GW (G₀W₀@PBE) gives Ga2PSb in P-4m2 (ε_biax = +2% in the (001) plane) a calculated smallest direct gap of 0.681 eV. DFT (LDA) gives MgGeO2 in Cm a calculated smallest direct gap of 1.936 eV. HSE06@PBE predicts that Mg2OsH6 in Fm-3m (+1% biaxial strain in the (111) plane) has a calculated smallest direct gap of 4.599 eV. PBE+SOC gives a 2D form of Sc2Se2Te a calculated smallest direct gap of 1.136 eV.